Simulation summary

Calculations on ruthenium gallium germanide (Ru3GaGe2) [P6/mmm, No. 191] with PBEsol+DMFT yield a largest lasting moment of a d shell in the paramagnet of 0.282 μB, a largest instantaneous moment of a d shell of 1.498 μB and a mass enhancement of the quasiparticles of 1.330.

Calculations on chromium nickel nitride (Cr3NiN) [P-4m2, No. 115] (fixed Cr3PtN cell) with PBEsol+DMFT yield a largest lasting moment of a d shell in the paramagnet of 1.061 μB, a largest instantaneous moment of a d shell of 2.342 μB and a mass enhancement of the quasiparticles of 2.139.

With PBEsol+DMFT, we obtain for NbCo3Ni2 [P4/mmm] a largest lasting moment of a d shell in the paramagnet of 1.260 μB, a largest instantaneous moment of a d shell of 1.755 μB and a mass enhancement of the quasiparticles of 2.523.

Calculations on Na2Nb2Se3Te [P3m1, No. 156] with PBEsol+DMFT yield a largest lasting moment of a d shell in the paramagnet of 0.066 μB and a largest instantaneous moment of a d shell of 1.728 μB.

Calculations on titanium selenide (TiSe2) [P63/mmc, No. 194] with PBEsol+DMFT yield a largest lasting moment of a d shell in the paramagnet of 0.065 μB, a largest instantaneous moment of a d shell of 1.468 μB and a mass enhancement of the quasiparticles of 1.085.

Calculations on MnTl12 [Im-3] with PBEsol+DMFT yield a largest lasting moment of a d shell in the paramagnet of 3.997 μB and a largest instantaneous moment of a d shell of 4.058 μB.

Calculations on intermetallic Pt5Pd2Zn [I4/mmm, No. 139] ((100) in-plane biaxial strain of -2.4%) with PBEsol+DMFT yield a largest lasting moment of a d shell in the paramagnet of 0.044 μB, a largest instantaneous moment of a d shell of 0.733 μB and a mass enhancement of the quasiparticles of 1.025.

With PBEsol+DMFT, we obtain for intermetallic Ta4Ti3W [P4/mmm, No. 123] a largest lasting moment of a d shell in the paramagnet of 0.305 μB, a largest instantaneous moment of a d shell of 1.646 μB and a mass enhancement of the quasiparticles of 1.116.

Calculations on intermetallic Ni7Sn [P-6m2, No. 187] with PBEsol+DMFT yield a largest lasting moment of a d shell in the paramagnet of 0.339 μB, a largest instantaneous moment of a d shell of 1.046 μB and a mass enhancement of the quasiparticles of 2.092.

Calculations on intermetallic MnNi5Ga6 [Immm, No. 71] ((001) in-plane biaxial strain of +2%) with PBEsol+DMFT (remark: not the ground state) yield a largest lasting moment of a d shell in the paramagnet of 2.137 μB and a largest instantaneous moment of a d shell of 2.698 μB.

Calculations on intermetallic YMn2Al2 [I4/mmm, No. 139] with PBEsol+DMFT (remark: not the ground state) yield a largest lasting moment of a d shell in the paramagnet of 2.745 μB and a largest instantaneous moment of a d shell of 3.126 μB.

With PBEsol+DMFT, we obtain for intermetallic PtFe4Ni3 [C2, No. 5] a largest lasting moment of a d shell in the paramagnet of 2.378 μB and a largest instantaneous moment of a d shell of 2.677 μB.

With PBEsol+DMFT, we obtain for Fe5B2Si [I4/mcm, No. 140] (+1.6% [100] uniaxial strain) a largest lasting moment of a d shell in the paramagnet of 1.197 μB, a largest instantaneous moment of a d shell of 2.051 μB and a mass enhancement of the quasiparticles of 2.619.

With PBEsol+DMFT, we obtain for Cr2RhPt [Cmmm] (remark: not the ground state) a largest lasting moment of a d shell in the paramagnet of 1.080 μB, a largest instantaneous moment of a d shell of 2.369 μB and a mass enhancement of the quasiparticles of 2.055.

Calculations on intermetallic MnFeCd [Pnma, No. 62] with PBEsol+DMFT yield a largest lasting moment of a d shell in the paramagnet of 3.322 μB and a largest instantaneous moment of a d shell of 3.507 μB.

With PBEsol+DMFT, we obtain for hafnium tin vanadium selenide (Hf2SnV2Se10) [P-3m1, No. 164] a largest lasting moment of a d shell in the paramagnet of 1.273 μB, a largest instantaneous moment of a d shell of 2.095 μB and a mass enhancement of the quasiparticles of 2.197.

Calculations on PtMo2Se2Te4 [P-6m2, No. 187] with PBEsol+DMFT yield a largest lasting moment of a d shell in the paramagnet of 0.000 μB, a largest instantaneous moment of a d shell of 1.789 μB and a mass enhancement of the quasiparticles of 1.013.

With PBEsol+DMFT, we obtain for corundum-type V2O3 ((11-20) in-plane biaxial strain of -0.5%) a largest lasting moment of a d shell in the paramagnet of 1.638 μB, a largest instantaneous moment of a d shell of 2.065 μB and a mass enhancement of the quasiparticles of 4.913.

With PBEsol+DMFT, we obtain for zirconium palladium nickel phosphide (Zr3Pd2Ni2P4) [Pm, No. 6] a largest lasting moment of a d shell in the paramagnet of 0.037 μB, a largest instantaneous moment of a d shell of 0.997 μB and a mass enhancement of the quasiparticles of 1.075.

Calculations on ordered W0.75Mo0.25N [Fdd2, No. 43] with PBEsol+DMFT yield a largest lasting moment of a d shell in the paramagnet of 0.077 μB, a largest instantaneous moment of a d shell of 1.707 μB and a mass enhancement of the quasiparticles of 1.040.

Calculations on CrRh2S4 [Fd-3m] with PBEsol+DMFT yield a largest lasting moment of a d shell in the paramagnet of 3.606 μB and a largest instantaneous moment of a d shell of 3.817 μB.

With PBEsol+DMFT, we obtain for nickel oxide (NiO2) [P63mc, No. 186] a largest lasting moment of a d shell in the paramagnet of 0.000 μB and a largest instantaneous moment of a d shell of 1.196 μB.

Calculations on intermetallic MnCoIn [I4mm, No. 107] with PBEsol+DMFT yield a largest lasting moment of a d shell in the paramagnet of 3.379 μB and a largest instantaneous moment of a d shell of 3.557 μB.

Calculations on NiSb2Se6 [C2/m, No. 12] with PBEsol+DMFT yield a largest lasting moment of a d shell in the paramagnet of 0.076 μB, a largest instantaneous moment of a d shell of 0.999 μB and a mass enhancement of the quasiparticles of 1.061.

Calculations on intermetallic NiPdSn8 [C222, No. 21] with PBEsol+DMFT yield a largest lasting moment of a d shell in the paramagnet of 0.045 μB, a largest instantaneous moment of a d shell of 0.959 μB and a mass enhancement of the quasiparticles of 1.041.

With PBEsol+DMFT, we obtain for titanium vanadium sulfide (Ti3VS6) [R-3, No. 148] a largest lasting moment of a d shell in the paramagnet of 2.088 μB and a largest instantaneous moment of a d shell of 2.498 μB.

With PBEsol+DMFT, we obtain for Co3Pt [I4/mmm] (-3% uniaxial strain along [001]) a largest lasting moment of a d shell in the paramagnet of 0.909 μB, a largest instantaneous moment of a d shell of 1.668 μB and a mass enhancement of the quasiparticles of 2.338.

With PBEsol+DMFT, we obtain for intermetallic MnFe2Pt2Ni5 [P4/mmm, No. 123] (-0.5% [100] uniaxial strain) a largest lasting moment of a d shell in the paramagnet of 3.294 μB and a largest instantaneous moment of a d shell of 3.505 μB.

Calculations on Cs2NiTeO6 [P-3m1, No. 164] with PBEsol+DMFT yield a largest lasting moment of a d shell in the paramagnet of 0.000 μB and a largest instantaneous moment of a d shell of 1.184 μB.

Calculations on intermetallic Ru6Al [R-3, No. 148] with PBEsol+DMFT yield a largest lasting moment of a d shell in the paramagnet of 0.197 μB, a largest instantaneous moment of a d shell of 1.594 μB and a mass enhancement of the quasiparticles of 1.286.

With PBEsol+DMFT, we obtain for Fe2Pt3Ni2 [Cm] (-2% biaxial strain in the (010) plane) a largest lasting moment of a d shell in the paramagnet of 2.565 μB and a largest instantaneous moment of a d shell of 2.786 μB.

Calculations on BaSrNi2Zn2Ge4 [C222, No. 21] (under 4 GPa) with PBEsol+DMFT yield a largest lasting moment of a d shell in the paramagnet of 0.080 μB, a largest instantaneous moment of a d shell of 0.966 μB and a mass enhancement of the quasiparticles of 1.198.